Calculated properties

At the HSE06+D3(BJ) level, an S vacancy with added 2 F near the interface of amorphous SiO2 on monolayer MoS2 (1.5 Å into the monolayer MoS2 from interface 1) (remark: one site in one model; the defect moves or rebonds away from this site; this method missed its lab check) shows an isotropic part of the 95Mo hyperfine tensor at the atom with the largest spin, charge state -1 of 57.9 MHz.
According to HSE06+D3(BJ), the sulfur vacancy near the interface between hexagonal BN and monolayer MoS2 (1.5 Å into the monolayer MoS2 from interface 2, at a site bonded to 3 Mo) (remark: one site in one model; this method missed its lab check) has an isotropic part of the 95Mo hyperfine tensor at the atom with the largest spin, charge state +1 of -27.8 MHz.
According to HSE06+D3(BJ), Cl on S's site with added H near the interface of amorphous HfO2 on monolayer MoS2 (1.3 Å into the monolayer MoS2 from interface 1) (remark: one site in one model; this method missed its lab check) has an isotropic part of the 95Mo hyperfine tensor at the atom with the largest spin, charge state +1 of 74.0 MHz.